Computed values

| compound | space group | case | method | ⟨d(N–Si)⟩ (defect N, 3 neighbors, 64-site cell, 1 k-point) [Å] | total spin moment m_spin [μ_B] |
|---|---|---|---|---|---|
| diamond cubic silicon | Fd-3m, No. 227 | complex of a substitutional tin dopant and a substitutional nitrogen dopant, charge -1, Cs but nearly C3v symmetry | DFT (r2SCAN) | 1.846 | 0 |